Simulation summary

Hf5Ga3 (space group P63/mcm), (11-22) surface
functional: the study of adsorption in HSE06 (starting from r2SCAN's structures)
HSE06 ΔE_ads(H): -1.39 eV

Ni2Hf2Si3(010) surface (space group Cmcm)
functional: the study of adsorption in HSE06 (starting from r2SCAN's structures)
HSE06 ΔE_ads(H): 0.03 eV
HSE06 ΔE_ads(S): -1.75 eV
E_ads(H) − E_ads(S) (HSE06): 1.78 eV

FeInB2O6(10-14) surface (space group R-3)
functional: the study of adsorption in HSE06 (starting from r2SCAN's structures)
HSE06 ΔE_ads(H): -0.97 eV

BeZnO2(110) surface (space group I-42d), slab: large
functional: the study of adsorption in HSE06 (starting from r2SCAN's structures)
HSE06 ΔE_ads(H): 1.12 eV

MoZrGe(210) surface (space group Pnma)
functional: the study of adsorption in HSE06 (starting from r2SCAN's structures)
HSE06 ΔE_ads(H): -1.18 eV
E_ads of OH (HSE06): -1.565 eV
ΔE_ads(H) − ΔE_ads(OH) (HSE06): 0.39 eV

Nb2GaC MAX phase (space group P63/mmc), (10-10) surface
functional: the study of adsorption in HSE06 (starting from r2SCAN's structures)
HSE06 ΔE_ads(H): -0.39 eV

BiN9(010) surface (space group P-1)
functional: the study of adsorption in HSE06 (starting from r2SCAN+rVV10's structures)
HSE06 ΔE_ads(H): 0.61 eV

Pd4GeAs3(011) surface (space group Pm)
functional: the study of adsorption in HSE06 (starting from r2SCAN's structures)
HSE06 ΔE_ads(H): -0.066 eV

Ti2Zr2C3(101) surface (space group C2/m)
functional: the study of adsorption in HSE06 (starting from r2SCAN's structures)
HSE06 ΔE_ads(H): -0.99 eV
HSE06 ΔE_ads(N): -2.46 eV
E_ads(H) − E_ads(N) (HSE06): 1.469 eV

Hf (space group Im-3m), (100) surface
functional: the study of adsorption in HSE06 (starting from r2SCAN's structures)
HSE06 ΔE_ads(H): -0.909 eV

Zr3N(0001) surface (space group R-3c)
functional: the study of adsorption in HSE06 (starting from r2SCAN's structures)
HSE06 ΔE_ads(H): -1.34 eV

Pb2O3(100) surface (space group P21/c)
functional: the study of adsorption in HSE06 (starting from r2SCAN+rVV10's structures)
HSE06 ΔE_ads(H): -1.08 eV

Cu4KAs2(0001) surface (space group R-3m)
functional: the study of adsorption in HSE06 (starting from r2SCAN's structures)
HSE06 ΔE_ads(H): 0.59 eV
E_ads of CO (HSE06): -0.18 eV
ΔE_ads(H) − ΔE_ads(CO) (HSE06): 0.77 eV

Mo2VTi2(001) surface (space group I4/mmm)
functional: the study of adsorption in HSE06 (starting from r2SCAN's structures)
HSE06 ΔE_ads(H): -0.87 eV
HSE06 ΔE_ads(N): -3.16 eV
E_ads(H) − E_ads(N) (HSE06): 2.29 eV

Al3Ta2Hf2(10-10) surface (space group P6/mmm)
functional: the study of adsorption in HSE06 (starting from r2SCAN's structures)
HSE06 ΔE_ads(H): -1.266 eV

Al2Ca5Sb6(110) surface (space group Pbam), slab: large
functional: the study of adsorption in HSE06 (starting from r2SCAN+rVV10's structures)
HSE06 ΔE_ads(H): -0.41 eV

Zn4Zr3Mg(001) surface (space group I4/mmm)
functional: the study of adsorption in HSE06 (starting from r2SCAN's structures)
remark: on one of two sides that nearly tie
HSE06 ΔE_ads(H): -0.61 eV
E_ads(H) − E_ads(S) (HSE06): 2.59 eV

Si(100) surface
functional: the study of adsorption in HSE06 (starting from r2SCAN's structures)
HSE06 ΔE_ads(H): -0.90 eV

Mo5SiB2 (space group I4/mcm), (001) surface
functional: the study of adsorption in HSE06 (starting from r2SCAN's structures)
HSE06 ΔE_ads(H): -0.77 eV
HSE06 ΔE_ads(N): -1.97 eV
E_ads(H) − E_ads(N) (HSE06): 1.20 eV

Ir2RuSi2(0001) surface (space group P-3m1)
functional: the study of adsorption in HSE06 (starting from r2SCAN's structures)
HSE06 ΔE_ads(H): -0.483 eV

Cu2GeTeS2(010) surface (space group Imm2)
functional: the study of adsorption in HSE06 (starting from r2SCAN+rVV10's structures)
remark: at this coverage
HSE06 ΔE_ads(H): 0.55 eV

Ti2ScN3(010) surface (space group Immm)
functional: the study of adsorption in HSE06 (starting from r2SCAN's structures)
HSE06 ΔE_ads(H): 0.21 eV
HSE06 ΔE_ads(Cl): -1.88 eV
E_ads(H) − E_ads(Cl) (HSE06): 2.09 eV

Cu7Pd6(110) surface (space group I4/mmm)
functional: the study of adsorption in HSE06 (starting from r2SCAN's structures)
HSE06 ΔE_ads(H): -0.49 eV
E_ads of CO (HSE06): -1.518 eV
ΔE_ads(H) − ΔE_ads(CO) (HSE06): 1.03 eV

SmSI-type HfNCl(0001) surface
functional: the study of adsorption in HSE06 (starting from r2SCAN+rVV10's structures)
HSE06 ΔE_ads(H): 2.28 eV

beta-ZnPrPO(0001) surface (space group R-3m)
functional: the study of adsorption in HSE06 (starting from r2SCAN's structures)
HSE06 ΔE_ads(H): 1.75 eV

Ga3NiZr2(20-1) surface (space group Cm)
functional: the study of adsorption in HSE06 (starting from r2SCAN's structures)
HSE06 ΔE_ads(H): -0.54 eV
HSE06 ΔE_ads(N): -1.62 eV
E_ads(H) − E_ads(N) (HSE06): 1.09 eV

Al2Rh3Nb(0001) surface (space group P-3m1)
functional: the study of adsorption in HSE06 (starting from r2SCAN's structures)
remark: at this coverage
HSE06 ΔE_ads(H): -0.04 eV
E_ads(H) − E_ads(S) (HSE06): 0.91 eV

Cu23Ag17 (space group P1), (001) surface
functional: the study of adsorption in HSE06 (starting from r2SCAN's structures)
remark: on one of two sides that nearly tie
HSE06 ΔE_ads(H): -0.24 eV
E_ads(H) − E_ads(S) (HSE06): 0.84 eV

NaSi (space group C2/c), (100) surface
functional: the study of adsorption in HSE06 (starting from r2SCAN's structures)
HSE06 ΔE_ads(H): 0.56 eV

Rh3Mg(101) surface (space group Imm2)
functional: the study of adsorption in HSE06 (starting from r2SCAN's structures)
remark: on one of two sides that nearly tie
HSE06 ΔE_ads(H): -0.793 eV

W3TaB4(001) surface (space group Pmm2)
functional: the study of adsorption in HSE06 (starting from r2SCAN's structures)
HSE06 ΔE_ads(H): -0.581 eV

Ti5Ir (space group Cmmm), (010) surface
functional: the study of adsorption in HSE06 (starting from r2SCAN's structures)
HSE06 ΔE_ads(H): -1.218 eV